DFT results

Crystal & Case & Theory & Hirshfeld charge on the Y atom [e] & Hirshfeld charge on the hydroxo ligand [e] & Hirshfeld charge on each ethoxo ligand [e] \\
\hline
gaseous Y(OH)(OEt)2 & name: diethoxo(hydroxo)yttrium & ωB97X-D3(BJ) & 0.97 & -0.33 & -0.32 \\